Computed values

## Sn3Si5 in R3m, #160, -1% (0001) biaxial strain
GGA-PBE results
remark: doubtful
density of states N(E) averaged over approximately E_F ± 0.2 eV: 0.026 states/eV per atom

## Pb2Ge2C in Cm
r²SCAN results
remark: doubtful
density of states N(E) averaged over approximately E_F ± 0.2 eV: 0.220 states/eV per atom

## SnSiGe2 in R3m, -1% biaxial strain in the (0001) plane
GGA-PBEsol results
density of states N(E) averaged over approximately E_F ± 0.2 eV: 0.079 states/eV per atom
E_strain: 2.471 meV/atom
mean biaxial stress (tension positive): -1.472 GPa

## rock-salt InSe
DFT-LDA results
density of states N(E) averaged over approximately E_F ± 0.2 eV: 0.516 states/eV per atom
Fermi-surface average of v_F: 8.234 10⁵ m/s

## Ni3Mg4 in C2/m, #12, -3% (001) biaxial strain
GGA-PBEsol results
density of states N(E) averaged over approximately E_F ± 0.2 eV: 0.606 states/eV per atom
E_strain: 6.371 meV/atom
mean biaxial stress (tension positive): -2.022 GPa

## SnGe6C in P3m1, #156, uniaxial strain ∥ [0001]: +3%
GGA-PBEsol results
density of states N(E) averaged over approximately E_F ± 0.2 eV: 0.080 states/eV per atom
E_strain: 9.532 meV/atom
uniaxial normal stress (compression negative): 4.697 GPa

## Cu2SeTe in P-6m2, #187
DFT-LDA results
density of states N(E) averaged over approximately E_F ± 0.2 eV: 0.580 states/eV per atom
Fermi-surface average of v_F: 6.140 10⁵ m/s

## HfZrVTe6 in P3m1, +4.5% uniaxial strain along [1-100], other dimensions held
DFT-LDA results
density of states N(E) averaged over approximately E_F ± 0.2 eV: 0.524 states/eV per atom
spin polarization ratio near the Fermi energy: 42.15 %
largest on-site spin moment: 1.300 Bohr magnetons